Simulation summary

| compound | case | theory | remark | hydrogen binding energy with respect to interstitial H 5.8 Å into amorphous InGaZn4O7 (positive = bound), Fermi level at the valence-band maximum of amorphous InGaZn4O7 [eV] | H dissociation energy to interstitial H 5.8 Å into a-InGaZn4O7, EF at mid-gap of a-InGaZn4O7 [eV] | EB, positive when bound, relative to interstitial H 5.8 Å deep in amorphous InGaZn4O7, EF = E_CBM of amorphous InGaZn4O7 [eV] |
|---|---|---|---|---|---|---|
| substitutional aluminum (Al_Zn) with additional hydrogen near the a-HfO2/a-InGaZn4O7 heterointerface | 6.8 Å into the amorphous InGaZn4O7 from interface 1 | HSE06 | one site in one model; not checked against measurements | -0.14 | -0.14 | -0.14 |